Simulation summary

[transition-state theory on optB88-vdW//r2SCAN+rVV10 (no better than guessing on published processes)] Ru(0001) + 0.25 ML O (hcp, 2×2) vs. amorphous SiO2, 4.1 OH/nm², initial uptake of methoxo(methyl)bis(methylcyclopentadienyl)hafnium with no inhibitor, P_prec = 10 Pa (remark: r2SCAN+rVV10 missed its lab check on sticking probabilities; first steps on ideal surfaces, not a film's selectivity; one patch of a glass that a learned potential made; the reference surface relaxed to a lower form; the slab has a lower form; this approach missed its lab check on selectivity): base-10 logarithm of the uptake rate on O-precovered Ru divided by that on SiO2 at 150 °C = 0.0, base-10 logarithm of the uptake rate on O-precovered Ru divided by that on SiO2 at 250 °C = 0.0, base-10 logarithm of the uptake rate on O-precovered Ru divided by that on SiO2 at 350 °C = 0.0